Calculated properties

zinc-doped tetragonal ZrO$_{2}$ (space group P42/nmc) with Zn on 3.12% of its cation sites and compensating vacancies on 1.56% of its O sites, epitaxial constraint: polar phase (111), biaxial strain -2%, orientation of lowest energy for this phase, 1 SQS, Zr$_{31}$ZnO$_{63}$ by r2SCAN (remark: the same calculation in r2SCAN+rVV10 missed its lab check) -> energy relative to the polar o-phase (Pca2_1) film -1.3 meV per formula unit